formula; space group; theory; Eg^dir − Eg (DD-r2SCANH) [eV]
NaLi2Al3(N3)3N3; Pmn2_1; DD-r2SCANH; 0.23
monoclinic LiVO3; C2/c; DD-r2SCANH; 0.11